At the PBEsol level, ilmenite-type MgSnO3 (space group R-3) shows an energy of formation of -2.2 eV/atom. Experimentally, MgH2 (rutile, P42/mnm) has a formation enthalpy of -75.3 kJ/mol. At the RPA@r²SCAN level, alpha-PbO2-type magnesium hydride (initially orthorhombic Pca2_1) shows an energy of formation of -0.3 eV/atom. At the HSE06 level, TiNbN$_2$ (space group #51) shows an energy of formation of -1.5 eV/atom. At the PBEsol level, In3Sc2Os (space group P4/mmm) shows an energy of formation of -0.3 eV/atom.